Computed values

TlZnPO₄ (thallium zinc phosphate) [P2₁] by r²SCAN -> band-gap shift per unit pressure -3.4 meV/GPa, calculated band gap volume deformation potential 0.15 eV, calculated change in the smallest direct energy gap per unit volumetric strain -1.84 eV, bulk modulus under hydrostatic loading 45.7 GPa
YCuHfS4 [Imma] by r²SCAN -> band-gap shift per unit pressure -37.9 meV/GPa, calculated band gap volume deformation potential 2.82 eV, calculated change in the smallest direct energy gap per unit volumetric strain 2.82 eV, bulk modulus under hydrostatic loading 74.3 GPa